ScNiF₆ (space group R3̄, no. 148), pressurized to 1.5 GPa by DFT (r2SCAN) → unit-cell parameter a 4.989 Å, c 13.58 Å, density ρ 3.704 g/cm³, average nearest-neighbor distance ⟨dNN⟩ 1.905 Å, min. Sc–1NN distance 2.016 Å, longest Sc–X distance (X = first-shell neighbor) 2.016 Å